Computed values

With transition-state theory on HSE06-D3(BJ)//r2SCAN+rVV10, we obtain for the reaction O-H* + Hf(NMe2)4 → O-Hf(NMe2)3* + HNMe2 (Hf(NMe2)4 = tetrakis(dimethylamido)hafnium) at a full inhibitor layer of ethanol (bound by EtOH + OH* → C2H5O* + H2O; 5.4 per nm²), less one molecule per cell, on amorphous Al2O3 with 7.2×10¹⁴ OH/cm² (in-plane cell area 1.11 nm², pressure of the gas 10 Pa) (remark: not checked against measurements; from a constrained structure, not a true saddle; one patch of a glass that a learned potential made; the slab has a lower form; with estimated vibrations) a log10 of the rate constant of the reaction from the adsorbed state in s⁻¹ (250 °C) of -5.5.

Calculations on Mo(NH)(CO)3(ad) → MoN(CO)3(ad) + H(ad) on β-Mo2N(001) (Mo/N-terminated) with rev-vdW-DF2 (remark: this method missed its lab check) yield an activation barrier from the adsorbed reactant of 1.42 eV.

Calculations on a 5-layer stack of WSe2 in AbA BcB CbC BaB AcA stacking (stacking listed bottom to top, anions in uppercase) with rev-vdW-DF2 (remark: not checked against measurements) yield a mean electrostatic potential at layer 2's atoms minus layer 1's (from the bottom) of -41.9 mV, a mean electrostatic potential at layer 3's atoms minus layer 2's (from the bottom) of -1.5 mV, a mean electrostatic potential at layer 4's atoms minus layer 3's (from the bottom) of -52.5 mV and a mean electrostatic potential at layer 5's atoms minus layer 4's (from the bottom) of -62.0 mV.

Calculations on an O atom (bonded to 2 In, 1 Ga and 1 Zn; 3.12 Å from the defect) at interstitial H (charge +1; as a hydroxyl; nearest metals Ga at 2.4 Å, In at 2.6 Å, In at 2.7 Å, In at 2.8 Å and In at 3.1 Å) in amorphous In-Ga-Zn oxide (In:Ga:Zn = 2:1:3) with LAK on r2SCAN geometries (remark: such values missed their lab check; a learned potential made the glass) yield a quadrupole coupling C_Q of ¹⁷O of -2.80 MHz.

Calculations on the reaction Ga(CF3COO)* + CF3COOH(g) → Ga(CF3COO)2* + H* (on O) at a top Ga atom (originally bonded to 3 O) on clean β-Ga2O3(010) surface (1.37 nm² surface cell) with rev-vdW-DF2//r2SCAN+rVV10 (remark: not checked against measurements; a state may be metastable; the surface is metastable, as it has a lower form) yield a reaction energy of the ligand's uptake of -2.64 eV.

Calculations on halite-type AlN with erbium replacing 16.7% of the host cations (fully relaxed, single Al40Er8N48 SQS) with r2SCAN+rVV10 yield an effective coordination number of Al of 5.6, a mean bond length of Al of 2.051 Å, an effective coordination number of Er of 5.8, a mean bond length of Er of 2.247 Å, an effective coordination number of N of 5.4 and a mean bond length of N of 2.073 Å.

Calculations on an N dangling bond (backed by two Si) with added H near the interface of SiO2 on Si3N4 (model 2) (in the amorphous Si3N4, 0.9 Å away from interface 2) with DFT-r2SCAN (remark: one site in one model; a lower structure may be missing; not checked against measurements) yield a passivation reaction energy (negative if exothermic) exchanging atoms with H2 molecules (Fermi level at mid-gap of amorphous Si3N4) of -1.17 eV.

Calculations on S on As's site in cubic BAs (F-43m) (charge +1, no free-carrier scattering, 1e20 defects/cm³) with HSE06 (partly with r2SCAN force constants) + T-matrix and Boltzmann transport (remark: the same calculation in r2SCAN missed its lab check on dopants that give free carriers) yield a mean phonon-defect scattering rate from the force-constant change alone (1.5 THz) of 0.0081 ns⁻¹, a mean phonon-defect scattering rate from the force-constant change alone (2 THz) of 0.024 ns⁻¹, a mean phonon-defect scattering rate from the force-constant change alone (3 THz) of 0.11 ns⁻¹, a mean phonon-defect scattering rate from the force-constant change alone (4 THz) of 0.53 ns⁻¹, a mean phonon-defect scattering rate from the force-constant change alone (6 THz) of 4.4 ns⁻¹ and a mean phonon-defect scattering rate from the force-constant change alone (8 THz) of 25 ns⁻¹.

Calculations on a nearest-neighbor In_Hf–Vac_O pair in monoclinic hafnium oxide (P21/c, No. 14) (O site surrounded by 3 Hf atoms averaging 2.08 Å away, m_tot(q = 0) = 1 μB, m_tot(q = -1) = 0 μB) with r2SCAN + one-dimensional multiphonon theory with HSE06 coupling (remark: one charge is never the lowest (negative U); one vibration describes it poorly; the host also self-traps holes; other routes probably dominate; such values missed their lab check badly, and real capture can be far faster) yield a direct multiphonon capture cross-section at 300 K (hole capture at charge -1) of 1.5e-18 cm².

Calculations on O-covered Cu(111) at a coverage of 9.1 O atoms/nm², starting from the clean surface (0.66 nm² surface cell) with rev-vdW-DF2//r2SCAN+rVV10 (remark: a rebuilt layer, which a real surface needn't reach; r2SCAN+rVV10 missed its lab check on level shifts) yield a work function of 4.99 eV and a change in work function from the unmodified surface of -0.07 eV.

With DFT-HSE06, we obtain for interstitial fluorine in amorphous indium gallium oxide (In:Ga = 1:5) (site of a twofold-coordinated fluoride anion at charge -1, F–Ga and F–In distances of 1.95 and 2.28 Å respectively, Fermi energy at the conduction band edge, with respect to ½F2) (remark: a learned potential made the glass; not checked against measurements; one site in one model) a formation energy (charge -1) of -3.59 eV.

With PBEsol on r2SCAN+rVV10 geometries, we obtain for a shorted capacitor of tetragonal (P4mm) BaTiO3 (001) between TiC(001) electrodes (16 cation planes thick, ending in TiO2 below and BaO above, rock-salt TiC strained to fit the film, abrupt single-domain model, polarized away from the top interface) (remark: the same calculation in HSE06 missed its lab check; the electrode is strained by up to 8.2%; sensitive to the k-mesh; carriers spilled into the film in r2SCAN+rVV10, so barriers and fields reflect a pinned band edge, not the interface) an electron barrier (interface that the polarization points away from) of -0.17 eV, an electron barrier (interface that the polarization points toward) of -0.16 eV, a hole barrier (interface that the polarization points away from) of 2.00 eV and a hole barrier (interface that the polarization points toward) of 1.98 eV.

Calculations on the aqueous cleavage of the Si-O bond of Si(C(CH3)3)(OH)2-OSiH3 (a cluster model of a low-k film or a silane's monolayer) by F⁻ (with 3 extra explicit water molecules and 1 M etchant, via an associative route) with LC-ωPBE-D3(BJ)/SMD//B3LYP-D4 (remark: this method missed its lab check) yield a Gibbs energy of the reactant complex relative to the separated reactants (25 °C) of 24.9 kJ/mol, a Gibbs energy of the first transition state relative to the separated reactants (Si-F forms, 25 °C) of 78.5 kJ/mol, a Gibbs energy of the intermediate relative to the separated reactants (adduct, 25 °C) of 59.9 kJ/mol, a Gibbs energy of the second transition state relative to the separated reactants (Si-O breaks, 25 °C) of 96.8 kJ/mol and a Gibbs energy of the product complex relative to the separated reactants (25 °C) of 45.2 kJ/mol.

Calculations on Ta2Se3 (P21/m, No. 11) (r2SCAN-relaxed structure, b < a < c) with HSE06 + Boltzmann transport with a constant mean free path (remark: the same calculation in r2SCAN missed its lab check; a component's sign depends on the scattering that is assumed; so anisotropic that a polycrystal's value can lie far from the mean) yield an ordinary weak-field Hall coefficient at 295 K (negative if electron-like) (averaged over directions) of 7.20 ×10⁻¹⁰ m³/C.

Calculations on HfCl4 adsorbed on a full inhibitor layer of tris(dimethylamino)(methyl)silane (bound by SiMe(NMe2)3 + H* → SiC5H15N2* + C2H7N; 1.4 per nm²) on amorphous SiO2 with 4.1×10¹⁴ OH/cm² (1.45 nm² supercell) with HSE06-D3(BJ)//r2SCAN+rVV10 (remark: not checked against measurements; one patch of a glass that a learned potential made; the slab has a lower form) yield a molecular adsorption energy (negative if bound) of -0.88 eV.

Calculations on LaIr2 (Fd-3m) (r2SCAN structure) with DFT-r2SCAN yield a ballistic conductance per area (across the (001) plane) of 0.255 ×10¹⁵ S/m², a ballistic conductance per area (across the (110) plane) of 0.234 ×10¹⁵ S/m² and a ballistic conductance per area (across the (111) plane) of 0.234 ×10¹⁵ S/m².

With rev-vdW-DF2, we obtain for the reaction BO* → B* + O* on Al/Ni-terminated NiAl(110) (remark: this method missed its lab check; the barrier may be too low, as DFT didn't follow the whole path) an activation barrier from the adsorbed reactant of 1.43 eV.

Calculations on the reaction cyclo[C(CHCH2)CHCHCHCH]* → cyclo[C(CHCH)CHCHCHCH]* + H* on Ir(111) with r2SCAN+rVV10//rev-vdW-DF2 (remark: not checked against measurements) yield a reaction energy (each species adsorbed separately) of -0.05 eV.

With r2SCAN+rVV10, we obtain for initially bare Mo(100), after adsorbing 2.5 F per nm² (0.79 nm² cell) (remark: a rebuilt layer, which a real surface needn't reach; r2SCAN+rVV10's magnetism here may be an artefact; this method missed its lab check on level shifts) a work function of 4.39 eV and a change in work function from the unmodified surface of 0.24 eV.

With HSE06-D3//r2SCAN+rVV10, we obtain for SiHMe3 adsorbed on β-Si3N4(0001) with 6.0 F and 6.0 NH per nm² (non-dissociative adsorption, θ = 0.67 nm⁻²) (remark: not checked against measurements) an adsorption energy (negative if bound) of -0.63 eV.

With r2SCAN-D4//ωB97X-D3(BJ), we obtain for the gas-phase dissociative ionization e⁻ + PH2Me → PHMe⁺ + H + 2 e⁻ (remark: not checked against measurements) a thermochemical threshold energy at 0 K of 12.17 eV.

Calculations on SiHI3(a) → SiI3(a) + H(a) on the (110) face of CsCl-prototype RuSi terminated by both Ru and Si with optB88-vdW//rev-vdW-DF2 (remark: not checked against measurements) yield a reaction energy (each species adsorbed separately) of -1.42 eV.

With r2SCAN+rVV10, we obtain for the reaction N2H4(g) + H* → N2H3* + H2(g) (exchange with a surface group; the molecule's H atom bonds to the surface group's H atom, and the rest of the molecule stays on the surface) at a surface Ga atom on otherwise clean GaN(10-10) (1.32 nm² cell) a zero-point correction to the activation barrier (from the adsorbed state) of -0.18 eV, a zero-point correction to the transition-state energy (relative to the separated reactants) of -0.10 eV, a zero-point correction to the adsorption energy before reaction of 0.08 eV and a zero-point correction to the reaction energy (from the separated reactants to the separated products) of -0.15 eV.

Calculations on Ar_i diffusion in Si (silicon) (path: the lowest for long-range travel, charge 0) with DFT-HSE06 yield a migration barrier of 1.28 eV.